Calculated properties

* orthorhombic Co1 Fe1 Pt2 (space group Pmm2): PET-OMat-S (machine-learned potential) heat of formation -0.17 eV atom⁻¹
* ReWTe4 (space group P-6m2), 1 + 1 superlattice: DFT-r2SCAN (remark: doubtful: it includes the strain energy of another functional's geometry) heat of formation 0.02 eV atom⁻¹
* cubic Al1 Be4 Co1 (space group F-43m): DFT-HSE06 cell volume per atom 8.6 Å^3/atom
* monoclinic Cu1 Pd1 Se4 (space group P2/m): DFT-PBEsol polycrystalline transverse sound velocity 2.020 km/s, θD from the mean sound velocity 250.0 K
* In1 Sb2 Te4, 2D sheet, bilayer, 0° twist, Te atop Sb: optPBE-vdW E_vac − EF 4.91 eV
* monoclinic Te4 Ti1 Zr1 (space group P2/m): HSE06+D3(BJ) (remark: doubtful: it includes the strain energy of another functional's geometry) heat of formation -0.90 eV atom⁻¹
* trigonal Ag2 Fr1 K1 Te2 (space group P-3m1): HSEsol mh* (harmonic average over directions) 0.199 m_e
* hexagonal Al5 Mo1 (space group P6_322): AM05 (remark: doubtful: it includes the strain energy of another functional's geometry) heat of formation -0.24 eV atom⁻¹
* tetragonal Bi1 Co1 Ga2 La1 (space group P4/mmm): PET-OMat-S (machine-learned potential) heat of formation -0.42 eV atom⁻¹
* trigonal Ag1 Cd1 La1 P2 (space group P3m1): BEEF-vdW (remark: doubtful) effective mass of electrons 0.27 m_e
* trigonal As2 Hg1 Mg2 (space group P3m1): DFT-HSE06 strong-absorption edge at α = 10 × 10⁴ cm⁻¹ 1.723 eV, 589 nm reflectivity 41.60 %, n at 589 nm 4.320, k at 589 nm 1.135, n at 193 nm 1.205, k at 193 nm 2.499
* tetragonal Mg1 N1 Sr2 Zn1 (space group P4/mmm): HSE12 density of electronic states g(E) within roughly 0.4 eV on either side of the Fermi level 0.542 states/eV per atom
* orthorhombic Co2 Ta2 Ti1 Zr1 (space group Cmmm), (1,1) superlattice: EAM (force field) G_Hill 38.59 GPa, Hill Young's modulus EH 106.4 GPa, ν_VRH 0.379, polycrystalline longitudinal sound velocity 4.338 km/s, polycrystalline transverse sound velocity 1.915 km/s, θD from the mean sound velocity 253.9 K
* trigonal Ba1 Pb2 (space group P-3m1): PET-OMAD-S (machine-learned potential) elastic constant C44 21.96 GPa, ν_VRH 0.298, polycrystalline longitudinal sound velocity 2.387 km/s, polycrystalline transverse sound velocity 1.280 km/s, θD from the mean sound velocity 128.3 K
* inverse Heusler Mn2CoGe (space group F-43m): DFT-r2SCAN (remark: doubtful: the run may have ended in a false, metastable or unconverged electronic or spin state) density of electronic states g(E) within roughly 0.4 eV on either side of the Fermi level 0.574 states/eV per atom, largest on-site spin moment 3.797 Bohr magnetons
* Te2Se, sheet, two layers, parallel, Te over Se: HSE06+D3 (remark: doubtful) IP 5.88 eV